Computed values

crystal & theory & volume change on adding the dopant [Å3] & residual ΔE after dopant removal [eV] & absolute residual ΔV after dopant removal [Å3] \\
\hline
S for Si in plane 5 (site 4, with 4 Si as neighbours) at a contact of amorphous Ti0.50(Si,Ge)0.50 on Si0.5Ge0.5, wide sample 5 & r2SCAN & 3.79 & 0.00035 & 0.24 \\